Computed values

According to DFT (r2SCAN), Heusler TiRu2Al(110) (d_slab = 8.5 Å) has a work function of 4.6 eV.

According to rigid-ion Morse (force field), Li2MgZrO4 in I-4m2 has a volume of 10 Å³/atom.

According to RPBE, rutile-type SiO2(110) (d_slab = 15.0 Å) (remark: doubtful: it includes the strain energy of another functional's geometry) has a surface energy of 0.8 J/m2. In the lab, SiO2 (phase not stated) shows a mean surface energy of 0.2577 J/m² (powder, filler surface in air, sum of dispersion and polar components, gravimetric wetting measurement).

According to DFT (r2SCAN), Zn incorporated on the Al sublattice (next to 4 N) in Ga4Al2N5P in P3m1 (1/8 substitution) has a lattice constant a of 3.251 Å, a lattice constant c of 16.28 Å, a mean distance from the doped site to its 4 nearest neighbours of 2.049 Å and a change in volume per atom of 0.139 %.

At the DFT (PBEsol) level, a neutral Te-on-Sb antisite in a sheet of ScSbSeTe2 (35-atom cell) (remark: doubtful) shows an electron affinity of 4.6 eV.

At the DFT (PBE) level, the (010) surface of LiBC5 in Amm2 (7.6 Å film) shows a surface energy of 3.1 J/m2.

According to DFT (LDA), AgCuF4(001) in P21/c (d_slab = 5.3 Å) has a mean distance to the nearest neighbour of 1.866 Å, a distance between the film's outermost nuclei of 4.012 Å and a shortest distance between two atoms of 1.816 Å.

At the PBE+D3(BJ) level, a sheet of SnCuO2 in P4mm (2 layers) shows a mean distance to the nearest neighbour of 2.024 Å, a height between the outermost atoms of 5.923 Å and a mean spacing of the layers of 4.368 Å.